{"formula": "Zn on Si's site near the interface of amorphous SiO2 on amorphous InGaZnO4", "case": "2.3 Å into the amorphous SiO2 from interface 1, at a site bonded to 4 O", "xc": "HSE06 hybrid DFT", "remark": "one site in one model; one charge is only metastable; this method missed its lab check; includes rebonding", "unrelaxed trap level (-1 → -2, initial-state geometry) above the valence band top of amorphous InGaZnO4 [eV]": 3.63, "Franck-Condon shift in the final state of the -1 → -2 charge transition [eV]": 0.89, "unrelaxed trap level (-2 → -1, initial-state geometry) above the valence band top of amorphous InGaZnO4 [eV]": 1.35, "Franck-Condon shift in the final state of the -2 → -1 charge transition [eV]": 1.39, "ΔQ = (Σ mi ΔR_i²)^½ between charge states -1 and -2 [amu^½ Å]": 11.8}
{"formula": "O interstitial near the amorphous Al2O3/amorphous InGaZnO4 interface", "case": "1.5 Å into the amorphous InGaZnO4 from interface 2, bonded to 1 In + 2 O at charge +2, bonded to 1 Al + 1 Ga + 1 In + 1 Zn at charge -2", "xc": "HSE06 hybrid DFT", "remark": "one site in one model; a metastable level; includes a wider rearrangement of the stack; not converged with the cell's size; its depth differs with its charge; this method missed its lab check; includes rebonding", "unrelaxed trap level (-1 → -2, initial-state geometry) above the valence band top of amorphous InGaZnO4 [eV]": 2.84, "Franck-Condon shift in the final state of the -1 → -2 charge transition [eV]": 1.74, "unrelaxed trap level (-2 → -1, initial-state geometry) above the valence band top of amorphous InGaZnO4 [eV]": 0.27, "Franck-Condon shift in the final state of the -2 → -1 charge transition [eV]": 0.83, "ΔQ = (Σ mi ΔR_i²)^½ between charge states -1 and -2 [amu^½ Å]": 11.9}